Simulation summary

We ran SCAN+rVV10 on MgHfAu2 (Fm-3m) (on the lattice of MgHfPd2) and found that its density of states N(E) averaged over approximately EF ± 0.2 eV is 0.424 states/eV per atom and its average Fermi velocity is 7.489 10⁵ m/s.
We ran r²SCAN on spinel ZnGa2O4 (Fd-3m) (-1.5% uniaxial strain along [110]) and found that its lowest optical-branch frequency at the BZ center (negative for an imaginary mode) is 129.3 1/cm.